First-principles data

rev-vdW-DF2 predicts that the band of the C-H stretch of CH2 bonded to C and N (the higher in wavenumber of 2 such; one mode per cell) at the reacting site before the step O-Hf(NEtMe)(OH)2* + H2O → O-Hf(OH)3* + HNEtMe (earlier: Hf(NEtMe)4 binds at O-H and loses NEtMe as HNEtMe, then H2O replaces the grafted group's NEtMe with OH, releasing HNEtMe (twice)) on hydroxylated (101) face of α-cristobalite SiO2 with 4.9 OH nm⁻² present as single silanols (1.6 nm² cell) has an avg. bond length (stretching bonds) of 1.103 Å.